clean GaN (10-10) facet, reaction InCH3(g) → InCH3* (adsorption of a growth species), 1.32 nm² cell / HSE06-D3(BJ)//r2SCAN+rVV10 (remark: not checked against measurements) / reaction energy for adsorption (negative if exothermic) -2.34 eV
single H2 molecule on suspended graphene with one H-terminated nanopore (one six-atom ring missing, one H on each of 6 rim atoms) / HSE06-D3(BJ) on r2SCAN+rVV10 geometries (remark: r2SCAN+rVV10 missed its lab check on the few such cases measured) / physical adsorption energy (negative = energetically favorable) -0.083 eV